Simulation summary

LAK gives a W(110)/a-SiO2/W(110) MIM stack with an additional O areal density of 1.8 nm⁻² (interface ID: 1) (remark: one small model of the interface; the same calculation in HSE06 failed its lab check on electron barriers) a hole injection barrier from the electrode Fermi level into the oxide valence band of 3.95 eV.